Crystal	Space group	System	Functional	Remark	γ_surf [J/m²]
ScNi2Sb	P63/mmc	(10-10) surface, 7.2 Å film	HSE06	doubtful: it includes the strain energy of another functional's geometry	1.76